Calculated properties

| compound | symmetry | case | method | remark | surface energy [J/m²] |
|---|---|---|---|---|---|
| RuNiCu | I4mm | (110) surface, 9.1 Å film | DFT-PBEsol | doubtful: it includes the strain energy of another functional's geometry | 2.57 |
| (0 1 0)-oriented Al1 As6 Ga4 In1 surface | Cm, #8 | 6.1 Å thick layer | DFT-PBEsol | - | 0.69 |
| (11-20)-oriented wurtzite magnesium telluride surface | - | 11.4 Å thick layer | PET-OMAD-S (machine-learned potential) | - | 0.32 |
| (11-20)-oriented As2 Ga2 In1 Sb1 surface | P3m1, #156 | 8.5 Å thick layer | r2SCAN+D3(BJ) | doubtful: it includes the strain energy of another functional's geometry | 0.54 |